{"compound": "RbRh2As2", "space_group": "I4/mmm", "method": "r2SCAN+rVV10", "computed energy band gap [eV]": 0.0}
{"compound": "monoclinic CsFMoO₃", "space_group": "Cm, monoclinic", "method": "HSE06", "computed energy band gap [eV]": 3.7}
{"compound": "triclinic BrCuP₄S₃", "space_group": "P-1, triclinic", "method": "r2SCAN+rVV10", "computed energy band gap [eV]": 2.0}
{"compound": "tetragonal HLiO", "space_group": "P4/nmm, tetragonal", "method": "HSE06", "computed energy band gap [eV]": 5.8}
{"compound": "rhombohedral BaMgTe₂", "space_group": "R-3m, rhombohedral", "method": "HSE06", "computed energy band gap [eV]": 2.1}
{"compound": "hexagonal Bi₂CoZr₆", "space_group": "P-62m, hexagonal", "method": "r2SCAN", "computed energy band gap [eV]": 0.0}
{"compound": "hexagonal Au₂RbZn₃", "space_group": "P6/mmm, hexagonal", "method": "r2SCAN", "computed energy band gap [eV]": 0.0}
{"compound": "beta-Br₂Sr", "method": "r2SCAN", "computed energy band gap [eV]": 4.8}